Simulation summary

Task: estimate the PBEsol result for Al2NP in P-4m2, tetragonal (-2.4% [100] uniaxial strain, lateral dimensions fixed) (remark: doubtful).
Answer: electrical resistivity at 300 K 46 μΩ-cm

Task: estimate the r²SCAN result for intermetallic Rh3In in I4/mmm, tetragonal.
Answer: electrical resistivity at 300 K 48 μΩ-cm

Q: What does r²SCAN give for Ni2CuGa4 in I4/mmm?
A: The electrical resistivity at 300 K is 13 μΩ-cm.

Task: estimate the r²SCAN result for intermetallic Ag3In in P6_3/mmc, hexagonal.
Answer: electrical resistivity at 300 K 6 μΩ-cm

Task: estimate the PBEsol result for intermetallic Ta3Nb2Zn in P4/mmm, tetragonal.
Answer: electrical resistivity at 300 K 24 μΩ-cm

Task: estimate the PBEsol result for intermetallic Cd2Zr2Zn in I4/mmm, tetragonal.
Answer: electrical resistivity at 300 K 24 μΩ-cm

Q: What does r²SCAN give for intermetallic MgCd3 in I4/mmm, tetragonal?
A: The electrical resistivity at 300 K is 7 μΩ-cm.

Task: estimate the PBEsol result for Sc6Al2O (scandium aluminum oxide) in Fm-3m, cubic.
Answer: electrical resistivity at 300 K 45 μΩ-cm

Q: What does PBEsol give for intermetallic Sr3Al in P4/mmm, tetragonal?
A: The electrical resistivity at 300 K is 46 μΩ-cm.

Task: estimate the r²SCAN result for intermetallic HfNb2Mo5 in I4/mmm, tetragonal.
Answer: electrical resistivity at 300 K 6 μΩ-cm

Task: estimate the r²SCAN result for intermetallic Rh2PtAl in P4/mmm, tetragonal.
Answer: electrical resistivity at 300 K 13 μΩ-cm

Q: What does PBEsol give for BaNiSi2 (barium nickel silicide) in R3m, rhombohedral?
A: The electrical resistivity at 300 K is 38 μΩ-cm.

Task: estimate the PBEsol result for LaNiCuSi in P-6m2.
Answer: electrical resistivity at 300 K 43 μΩ-cm

Q: What does r²SCAN give for BaNi2Si (barium nickel silicide) in R-3m, rhombohedral?
A: The electrical resistivity at 300 K is 18 μΩ-cm.

Task: estimate the r²SCAN result for CaInGe in C2/m.
Answer: electrical resistivity at 300 K 58 μΩ-cm

Q: What does PBEsol give for intermetallic MgAuCu2 in I-4m2, tetragonal?
A: The electrical resistivity at 300 K is 4 μΩ-cm.

Task: estimate the r²SCAN result for intermetallic RuCuAl4 in R-3m, rhombohedral (remark: doubtful: the smearing may have much effect on the result).
Answer: electrical resistivity at 300 K 19 μΩ-cm

Q: What does PBEsol give for Ru2GeGa in P4/mmm?
A: The electrical resistivity at 300 K is 12 μΩ-cm.

Q: What does r²SCAN give for ScCuIn in F-43m (on the lattice of ScZnIn)?
A: The electrical resistivity at 300 K is 52 μΩ-cm.

Q: What does PBEsol give for intermetallic TiCd2 in P4/nmm, tetragonal (at the lattice parameters of TiAg2)?
A: The electrical resistivity at 300 K is 29 μΩ-cm.

Task: estimate the r²SCAN result for intermetallic HfRuGa5 in P4/mmm, tetragonal.
Answer: electrical resistivity at 300 K 24 μΩ-cm

Q: What does PBEsol give for SrCuGa3 in I4mm?
A: The electrical resistivity at 300 K is 12 μΩ-cm.

Q: What does r²SCAN give for intermetallic MoPd in Pmma, orthorhombic?
A: The electrical resistivity at 300 K is 21 μΩ-cm.

Task: estimate the PBEsol result for intermetallic TiVMo6 in P4/mmm, tetragonal.
Answer: electrical resistivity at 300 K 6 μΩ-cm